We ran PBEsol on Bi$_{Ca}$ (q = 0) in BiAgCaSr in F-43m, No. 216 (cell size N$_{atoms}$ = 32) (remark: doubtful: the moment doesn't fit the electron count, so bands are partly filled on this k-mesh) and found that its net spin magnetisation per cell is 0.623 μB and its max. atomic spin moment m$_{s}$ is 0.121 μB.
We ran HSE06 on a sheet of Mo2S3Te in Pmc21 (1 layer) (remark: doubtful) and found that its conduction band minimum below the vacuum level is 4.56 eV.
When a neutral Ir-on-In antisite in IrIn2 in Fm-3m (24-atom cell, Ir-rich) is calculated with optB88-vdW (remark: doubtful: it includes the strain energy of another functional's geometry), the formation energy E$_{f}$ is 1.17 eV.
We ran rMS-RPBEl on SnZrBr6 in R-3 and found that its hole conductivity effective mass (directional harmonic mean) is 1.338 m_e.
We ran HSE06 on Te$_{Ca}$ in calcium orthostannate in Pbam, No. 55 (1/8 substitution) (remark: doubtful: the result may have an error that comes from the set-up or the analysis) and found that its ⟨d$_{NN}$⟩ (dopant site, 7-fold coordination) is 2.625 Å.
When Ag$_{Ti}$ (site 2 of 4) in NbTi$_{5}$C$_{3}$ in C2/m, No. 12 (1/20 substitution) is calculated with PBEsol, the substitution energy E$_{sub}$ is 3.07 eV.
When H$_{i}$ (q = 0) in Sn$_{3}$Ir$_{4}$La$_{2}$Ge in P-4m2, No. 115 (30-atom host supercell, chemical potentials taken from the elemental phases) is calculated with optB88-vdW (remark: doubtful: it includes the strain energy of another functional's geometry), the formation energy E$_{f}$ is -0.01 eV.
We ran PBEsol on a (010)-oriented Zn$_{3}$Mg$_{2}$S$_{4}$Se surface in Cm, No. 8 (3.9-Å-thick slab) and found that its surface energy γ is 0.44 J/m^2.
We ran HSE06 on Vac$_{Al}$ (q = 0) in AlV$_{3}$Zr$_{2}$ in R-3m, No. 166 (cell size N$_{atoms}$ = 24) and found that its electronic DOS in a window of about ±0.4 eV centered on the Fermi energy is 1.170 states/eV per atom.
We ran PET-OMAD-S (machine-learned potential) on chalcopyrite SnMgAs$_{2}$ in I-42d, No. 122 and found that its elastic stiffness c44 is 28.58 GPa, its VRH Poisson's ratio is 0.316, its longitudinal sound speed in the polycrystalline material is 4.154 km/s, its S-wave velocity of the polycrystalline material is 2.153 km/s and its elastic Debye temperature θ$_{D}$ is 237.5 K.
We ran HSE06 on a neutral Pd-on-Mg antisite in MgPt6Pd in Fm-3m (32-atom cell) and found that its electronic DOS in a window of about ±0.4 eV centered on the Fermi energy is 0.854 states/eV per atom.
We ran r2SCAN on Pd substituting for Pt in CoPtCu2 in P4mm (1 in 8) and found that its electronic DOS in a window of about ±0.4 eV centered on the Fermi energy is 0.598 states/eV per atom, its spin polarization near the Fermi level is -43.03 %, its net spin magnetisation per cell is 16.51 μB and its max. atomic spin moment m$_{s}$ is 2.045 μB.
When Se$_{N}$ (5-fold site) in Ta$_{4}$N$_{5}$ in I4/m, No. 87 (1/20 substitution) is calculated with HSE06 (remark: doubtful: it includes the strain energy of another functional's geometry), the substitution energy E$_{sub}$ is 4.14 eV.
When P$_{Bi}$ in BiInMg$_{2}$ in P4/mmm, No. 123 (1/8 substitution) is calculated with PBEsol, the electronic DOS in a window of about ±0.4 eV centered on the Fermi energy is 0.390 states/eV per atom.
When Ag$_{3}$SiF$_{7}$ in Cm, No. 8 is calculated with LDA, the calculated largest E$_{g}$ near the Fermi energy is 1.125 eV and the calculated E$_{LUMO}$ − E$_{HOMO}$ is 0.951 eV.
We ran r2SCAN on Cs3KSc4Te8 in Imm2 and found that its formation energy is -1.48 eV atom⁻¹.
We ran r2SCAN on Ga$_{Cd}$ (next to 3 S and 1 Te) in Cd$_{3}$Mg$_{3}$STe$_{5}$ in P3m1, No. 156 (1/12 substitution) (remark: doubtful: the moment doesn't fit the electron count, so bands are partly filled on this k-mesh) and found that its net spin magnetisation per cell is 0.556 μB and its max. atomic spin moment m$_{s}$ is 0.138 μB.
When GaAlGeO$_{5}$ in Cmc2$_{1}$, No. 36 is calculated with TM (remark: doubtful: it includes the strain energy of another functional's geometry), the E$_{mix}$ (ref. Ga$_{2}$GeO$_{5}$ and Al$_{2}$GeO$_{5}$, both Cmcm) is 4.951 meV per atom.
We ran AM05 on As substituting for N (site 2 of 2) in AuAgC4N4 in P2/c (1 in 16) (remark: doubtful: it includes the strain energy of another functional's geometry) and found that its substitution energy E$_{sub}$ is 2.33 eV.
When Mo substituting for Ca in Ca4Al6O13 in I-43m (1 in 8) is calculated with r2SCAN, the lattice parameter along the a axis is 8.752 Å, the ⟨d$_{NN}$⟩ (dopant site, 4-fold coordination) is 2.185 Å and the relative variation of the volume per atom is -1.442 %.
When SnPS$_{3}$ in R-3, No. 148 is calculated with r2SCAN, the calculated direct gap E$_{g}$,dir is 1.952 eV.
We ran WC on Pd$_{Lu}$ in lutetium orthovanadate in C2/c, No. 15 (1/4 substitution) and found that its net spin magnetisation per cell is 1 μB and its max. atomic spin moment m$_{s}$ is 0.530 μB.
We ran OFR2 on Hf substituting for Ta in TaSnSe2 in P63/mmc (1 in 8) and found that its electronic DOS in a window of about ±0.4 eV centered on the Fermi energy is 0.445 states/eV per atom.
We ran HSE06 on Li$_{i}$ (q = 0) in PdNa$_{2}$O$_{3}$ in C2/m, No. 12 (36-atom host supercell, chemical potentials taken from the elemental phases) (remark: doubtful: it includes the strain energy of another functional's geometry) and found that its formation energy E$_{f}$ is -0.60 eV.